## unsupported (100) nanosheet comprising 6 cationic layers of orthorhombic Pca21-HfO2, polar c axis, 1×2 surface cell (51 Å²), unpassivated, 2 Sc_Hf + 1 V_O per cell, Sc in the surface cation layer
r2SCAN+rVV10 results
remark: this method missed its lab check; the doped film is only metastable with the dopants in the middle; includes a rearrangement of a face with the dopants in the middle
E_seg (vs. film center, < 0 favorable): -0.698 eV per Sc